Simulation summary

GaN (gallium mononitride), interstitial hydrogen paired with phosphorus at the nitrogen position, charge 0, spin 1/2, about Cs symmetry, nucleus: Ga with 3 N at 1.92 to 1.94 Å, 1 H at 2.09 Å and 1 P at 2.24 Å, 2.09 Å from the atom with the most spin by PBEsol on HSE06 geometries (remark: this charge is never the stable one) => quadrupole coupling eQVzz/h of ⁶⁹Ga 17.0 MHz, net spin on the atom (in its Voronoi cell) 0.036 electrons
β-gallium sesquioxide, oxygen self-interstitial, charge +1, spin 1/2, about C1 symmetry, nucleus: Ga with 4 O at 1.83 to 1.88 Å, 2.84 Å from the atom with the most spin by r2SCAN on HSE06 geometries => quadrupole coupling eQVzz/h of ⁶⁹Ga 18.8 MHz, net spin on the atom (in its Voronoi cell) -0.002 electrons
monoclinic InGaZnO4 (indium gallium zinc oxide) (P2/m, no. 10), lithium at the zinc position paired with fluorine at the oxygen position, Ga and Zn ordered in rows, charge +1, spin 1/2, on the O site with 3 In and 1 Zn at a mean 2.12 Å, about Cs symmetry, nucleus: Ga with 5 O at 1.85 to 2.09 Å, 1.97 Å from the atom with the most spin, mean of 2 alike by PBEsol on HSE06 geometries => quadrupole coupling eQVzz/h of ⁶⁹Ga 14.8 MHz, net spin on the atom (in its Voronoi cell) -0.006 electrons